{"formula": "NiCp2 adsorbed on Al-terminated Ni2Al3(10-11)", "xc": "detailed balance with unit sticking on r2SCAN+rVV10//rev-vdW-DF2", "remark": "the same calculation in rev-vdW-DF2 missed its lab check on binding energies", "log10 k_des(200 °C) in s⁻¹": 1.6, "log10 k_des(300 °C) in s⁻¹": 4.5, "log10 k_des(400 °C) in s⁻¹": 6.5}
{"formula": "CHCOH adsorbed on Al/Cu-terminated η2-CuAl (001) (b < c < a axis convention)", "xc": "detailed balance with unit sticking on r2SCAN+rVV10//rev-vdW-DF2", "remark": "the same calculation in rev-vdW-DF2 missed its lab check on binding energies", "log10 k_des(200 °C) in s⁻¹": -9.9, "log10 k_des(300 °C) in s⁻¹": -5.1, "log10 k_des(400 °C) in s⁻¹": -1.8}